DFT results

hybrid DFT (HSE06) gives the +2 charge state of the peroxide created when holes self-trap in amorphous 2:3:1 In-Ga-Zn oxide (on atoms within a few Å of an O site at the top of the valence band, originally bonded to Ga at 1.79 Å, In at 2.06 Å, Fermi level at the conduction band minimum, against the perfect film) (remark: a learned potential made the glass; not checked against measurements, and a related check on crystals missed; one site in one model) a formation energy in charge state +2 of 2.90 eV.

r2SCAN molecular dynamics gives one impact of a neutral 25 eV Ar atom on rearranged form of amorphous SiO2 with F (incident along the normal, aimed at a point 0.1 Å from the middle of the widest gap between the top atoms, on a line that passes 1.84 Å from F 0.5 Å below the top and 1.56 Å from O 1.2 Å below the top, slab at 0 K, depths below the host's highest atom, negative above it) (remark: one trajectory, not a mean; a learned potential made the glass) a shortest projectile–atom distance in the 39.8 fs snapshot of 2.41 Å, a shortest projectile–atom distance in the 47 fs snapshot of 2.13 Å, a shortest projectile–atom distance in the 55.6 fs snapshot of 1.73 Å, a shortest projectile–atom distance in the 118 fs snapshot of 2.68 Å, a shortest projectile–atom distance in the 224.2 fs snapshot of 2.87 Å and a shortest projectile–atom distance in the 335.9 fs snapshot of 2.87 Å.

r2SCAN+rVV10 predicts that the reaction Si-O + HCl → Si-Cl + H-O of one molecule with one Si-O bond in amorphous silicon oxycarbide with 9% C and no H (modelled as Si42C10O64) (at one 1.66 Å bond picked as typical, with the attacked Si bonded to 3 O and 1 C, and the leaving O to 2 Si at an angle of 129° to the bond) (remark: not checked against measurements; the glass is a bond-switching model) has an energy of the pre-reaction complex relative to the gas-phase molecule and the bare glass of -0.44 eV.

B2GP-PLYP-D3(BJ)//ωB97X-D3(BJ) gives the gas-phase ion-pair formation e⁻ + Si(allyl)F3 → SiF3⁻ + allyl⁺ + e⁻ (remark: not checked against measurements) a reaction threshold energy from thermochemistry at 0 K of 9.23 eV.

RPBE + defect scattering theory gives a substitutional Pt impurity in Au in Fm-3m, cubic (remark: spin-orbit coupling would change it) a residual resistivity increase per at.% of defects, dilute limit of 0.686 μΩ cm per at.%.

ωB97M-V//ωB97X-D3(BJ) gives the gas-phase dissociative electron attachment e⁻ + NbO(OMe)3 → NbO(OMe)2⁻ + OCH3 (remark: not checked against measurements) a reaction threshold energy from thermochemistry at 0 K of 3.65 eV.

ωB97X-D3(BJ) predicts that the transition-state structure for vapor-phase formation of Si(OCH3)2(CH2CH2CH3)(OSiH2OSiH2OSiH2OSiH2OCH3) from Si(OCH3)3(CH2CH2CH3) and cyclo-(OSiH2OSiH2OSiH2OSiH2) (singlet path; second reactant: a molecular model of a siloxane ring of four Si; surface modeled: silica) has a Si-O distance (shorter breaking bond) of 1.93 Å, a Si-O Mayer bond order (shorter breaking bond) of 0.57, a Si-O distance (longer breaking bond) of 2.02 Å, a Si-O Mayer bond order (longer breaking bond) of 0.48, a Si-O distance (shorter forming bond) of 1.74 Å and a Si-O Mayer bond order (shorter forming bond) of 0.82.

r2SCAN-D4//ωB97X-D3(BJ) gives gaseous Mo(EtCp)(NO)⁻ (quartet, anion of: (ethylcyclopentadienyl)(nitrosyl)molybdenum) (remark: the doublet is spin-contaminated, so the true gap may differ much) a ΔEel(quartet → doublet) of 0.32 eV.